Calculated properties

- Si: silicon with 1 B added and 2 Si removed, structure 834f14: r2SCAN meta-GGA ΔE vs. initial structure -3.32 eV